Computed values

Compound	Space group	Case	Functional	Remark	Result
hexagonal Bi2Si3O9	P63/m	point defect H_i	HSE06 hybrid DFT	-	transition level (+1/-1) above E_v 3.66 eV; transition level (+1/-1) below E_c 1.43 eV
Cu3PS4	Pmn21	Er on Cu's site, site 2a at 0 0.15 0	r2SCAN with HSE06 band edges	4f levels left out	double donor level (+2/+1) above E_v 1.20 eV; double donor level (+2/+1) below E_c 1.05 eV; donor level (+1/0) above E_v 1.31 eV; donor level (+1/0) below E_c 0.93 eV; transition level (0/-2) above E_v 1.76 eV; transition level (0/-2) below E_c 0.48 eV